Crystal, Symmetry, System, observed, Functional, Remark, Result
HfMoO4, I41/amd, "neutral Xe interstitial, 24-atom cell", -, DFT-r2SCAN, doubtful, net spin moment of the cell 4 μB; largest spin moment on one atom 1.132 μB
ScGaAl, P-6m2, "Cd substituting for Ga, 1 in 12", -, OFR2, doubtful: it includes the strain energy of another functional's geometry, substitution energy 0.63 eV
Ag2AlBSe4, I-4, "(100)-oriented surface, 14.4 Å thin film", -, DFT-HSE06, -, calculated smallest direct gap 1.700 eV
Zn6SeTe5, Cm, "Au substituting for Zn (site 3 of 6), 1 in 18", -, DFT-r2SCAN, -, substitution energy 1.81 eV
SrPtF6, R-3m, -, -, DFT-r2SCAN, -, volume 13.3 Å³ per atom
SiGe2N4, P21/m, "(010)-oriented surface, 6.0 Å thin film", -, HSE06@PBE, -, calculated band gap 2.67 eV
AuAsTe, C2/m, "(100)-oriented surface, 17.2 Å thin film", -, DFT-r2SCAN, -, calculated band gap 0.00 eV
Cu3AsS4, P-43m, "neutral Zn_{i}, 32-atom supercell", -, DFT-PBEsol, doubtful: a label or description may not fit the structure that was computed, largest shift of a host atom 2.585 Å
Zr3S2Se4, -, sheet, -, r2SCAN+D3(BJ)-ATM, -, ionization potential 6.11 eV
Ca3GeS4, Pmm2, "Te_{S} (next to 2 Ca and 4 Ge), 1/16 substitution", -, DFT-r2SCAN, -, lattice constant a 3.999 Å; lattice constant b 11.45 Å; lattice constant c 4.051 Å; mean distance from the doped site to its 6 nearest neighbours 2.944 Å; change in volume per atom 2.032 %
Cu5Zn6, Immm, "(001)-oriented surface, 11.3 Å thin film", -, DFT-PBEsol, -, surface energy 1.36 J/m²
NpSb, Fm-3m, "Bi substituting for Sb, 1 in 16", -, DFT-r2SCAN, doubtful: it includes the strain energy of another functional's geometry, substitution energy -2.56 eV
BaMg3La2, P4/mmm, -, -, BLYP, -, volume 35.4 Å³ per atom
ZnGa2SSe3, P1, "Au substituting for Zn, 1 in 5", -, DFT-r2SCAN, -, substitution energy 2.58 eV
WMo2S5Te, Cm, -, -, rVV10, -, bulk modulus 52 GPa
Mg4AgIn5, P4/mmm, "(110)-oriented surface, 6.8 Å thin film", -, r2SCAN+SOC, doubtful, density of states within about 0.2 eV of the Fermi level 0.441 states/eV per atom
Pt2Al3, P-3m1, "Mo_{Pt}, 1/18 substitution", -, DFT-r2SCAN, -, lattice constant a 4.212 Å; lattice constant c 5.217 Å; mean distance from the doped site to its 11 nearest neighbours 2.699 Å; change in volume per atom 0.579 %
Ta2CN, P-6m2, "O_{N} (site 2 of 2), 25% O doping", -, HSEsol, -, density of states within about 0.4 eV of the Fermi level 0.306 states/eV per atom
lanthanum indate (LaInO3), P63/mmc, "(11-20)-oriented surface, 7.6 Å thin film", -, DFT-PBEsol, -, electron affinity 2.97 eV
Ta4NiPt3Si4, P-43m, -, -, DFT (LDA), doubtful: it includes the strain energy of another functional's geometry, formation energy -0.36 eV per atom
Sc2HfB6, P6/mmm, "(10-10)-oriented surface, 4.7 Å thin film", -, DFT-r2SCAN, -, density of states within about 0.2 eV of the Fermi level 0.371 states/eV per atom
Ga4Se3S, Pmc21, "isolated sheet, number of layers: 2", -, r2SCAN+D4, doubtful, electron affinity 3.83 eV
Al4P3As, P3m1, "Si_{As}, 1/4 substitution", -, PET-OMat-S (machine-learned potential), -, substitution energy 1.95 eV
CaPd2GaGe, P4/nmm, -, -, vdW-DF-cx, -, density of states within about 0.2 eV of the Fermi level 0.531 states/eV per atom
FeCo4Ga3, P4/mmm, "Os substituting for Fe, 1 in 4", -, MS-B86bl, doubtful: it includes the strain energy of another functional's geometry, substitution energy 1.36 eV
Mg3RuRh2Sn3, P-62m, "(10-10)-oriented surface, 6.5 Å thin film", -, rMS-RPBEl, -, density of states within about 0.2 eV of the Fermi level 0.575 states/eV per atom
chalcopyrite AgGaTe2, -, "beryllium substituting for silver, site fraction 1/8", "undoped AgGaTe2 (chalcopyrite, I-42d): band gap = 1.32 eV (direct)", DFT-PBEsol, -, calculated widest gap near the Fermi level 0.282 eV; calculated gap between filled and empty levels 0.000 eV
HfTiSi2O8, C222, "neutral V_{O} (site 2 of 3), 48-atom supercell, elemental reference states", -, DFT-r2SCAN, doubtful: the cell isn't fully relaxed, formation energy 6.00 eV
Hf5C4N, C2/m, -, -, DFT-r2SCAN, -, volume 12.3 Å³ per atom
Cu2HfSe3, P21/m, "isolated sheet, 1-layer", -, rVV10, -, cleavage energy 0.39 J/m²
MoBiO4, Pnc2, -, -, DFT-r2SCAN, "doubtful: differences from other cells or methods may come from unequal k-meshes, smearings or other settings", largest spin moment on one atom 0.549 μB
V4Co3Os, Im-3m, -, -, MACE-MPA-0 (machine-learned potential), -, volume 12.5 Å³ per atom